Computed values

formula & symmetry & system & functional & remark & result \\
\hline
iridium(IV) oxide & P4₂/mnm & migration of the platinum interstitial & r2SCAN & not checked against measurements; a structure wasn't relaxed in its final electronic state & migration energy along [001] 0.37 eV; migration barrier in all three dimensions 2.05 eV; formation energy of the highest transition state for Pt migration, referenced to bulk Pt 6.71 eV \\
aluminium & Fm3̄m & vacancy-mediated migration of molybdenum, substituting for Al, as a complex with a vacant Al site & r2SCAN & not checked against measurements & migration barrier in all three dimensions 2.40 eV; E_saddle,max (solute hops) − E_min (solute–vacancy pair) 2.40 eV; solute–vacancy binding enthalpy at 0 K (positive when the pair is bound) -0.04 eV \\
divanadium nitride & P3̄1m & migration of the iridium interstitial & r2SCAN & not checked against measurements & in-plane migration barrier, (001) plane 2.72 eV; upper limit on the migration energy for diffusion in all three dimensions 3.33 eV; formation energy of the highest transition state for Ir migration, referenced to bulk Ir 7.34 eV \\
tungsten monocarbide & P6̄m2 & vacancy-mediated migration of zirconium, substituting for W, as a complex with a vacant W site & optB86b-vdW on r2SCAN geometries & not checked against measurements; activation energies built on it missed their lab check & in-plane migration barrier, (001) plane 3.90 eV; upper limit on the migration energy for diffusion in all three dimensions 3.90 eV; E_saddle,max (solute hops) − E_min (solute–vacancy pair) 2.00 eV \\
diffusion of the pair of substitutional Al and a vacancy on Ti sites along the Σ11 (113)[1-10] symmetric tilt grain boundary in rock-salt TiN & - & - & PBEsol & not checked against measurements; not relaxed in its magnetic state & migration barrier along [11̄0] 2.43 eV; minimum migration barrier over directions, relative to the bulk value -1.51 eV; migration barrier in the easiest direction minus the bulk's, plus the segregation energy -2.37 eV \\
niobium(III) nitride & P6̄m2 & migration of the silver interstitial & r2SCAN & not checked against measurements; a lower, disordered structure isn't counted & in-plane migration barrier, (001) plane 1.54 eV; migration barrier in all three dimensions 2.28 eV; formation energy of the highest transition state for Ag migration, referenced to bulk Ag 15.07 eV \\
titanium disilicide & Cmcm & vacancy-mediated migration of lithium, on the Si site, paired with a V_Si, axes a < c < b & optB86b-vdW on r2SCAN geometries & not checked against measurements; activation energies built on it missed their lab check & migration energy along [100] 0.61 eV; upper bound on Em for in-plane migration in (010) 0.64 eV; upper limit on the migration energy for diffusion in all three dimensions 1.81 eV; E_saddle,max (solute hops) − E_min (solute–vacancy pair) 0.22 eV \\
gold & Fm3̄m & vacancy-mediated migration of bismuth, substituting for Au, as a complex with a vacant Au site & optB86b-vdW on r2SCAN geometries & not checked against measurements & migration barrier in all three dimensions 0.54 eV; E_saddle,max (solute hops) − E_min (solute–vacancy pair) 0.41 eV; solute–vacancy binding enthalpy at 0 K (positive when the pair is bound) 0.22 eV \\